DFT results

Task: estimate the HSE06 at r²SCAN's lattice result for the C_O-C_O associate in HfO2 (hafnium oxide) in Pca21 (q = 0, 4-coordinate O site, point group C1).
Answer: d(C–C) at the defect 1.371 Å

Task: estimate the HSE06 at r²SCAN's lattice result for C on O's site next to C on O's site in β-Ga2O3 in C2/m (charge +1, at a 3-fold site of O, Ci symmetry).
Answer: d(C–C) at the defect 1.298 Å

Task: estimate the RPBE at r²SCAN's lattice result for the B_C-C_i associate in diamond (carbon) (charge state 0, C1 symmetry, close to Cs).
Answer: minimum C-C bond distance at the defect site 1.264 Å and average distance between the defect B atom and 3 neighboring C atoms 1.555 Å

Q: What does HSE06 at r²SCAN's lattice give for the As_Si-C_i associate in 4H-silicon carbide (4H polytype, charge state 0, point group Cs)?
A: The d(C–C) at the defect is 1.399 Å.